Simulation summary

a mean-field microkinetic model on rev-vdW-DF2 (worse than guessing on published processes) predicts that thermal atomic layer deposition of iridium on the Ir(111) surface with [Ir(C₂H₄)₂(acac)] followed by O₂ and then H₂ (doses: 10 Pa for 2 s then 100 Pa for 10 s then 100 Pa for 10 s, with 5 s purges, acac: acetylacetonate) (remark: this model missed its lab check; the model has no sink for the precursor's carbon, so any that stays limits growth; self-limited growth) has a net Ir loading per cycle at T = 200 °C of 2.0 atoms/nm² and a net Ir loading per cycle at T = 300 °C of 1.9 atoms/nm².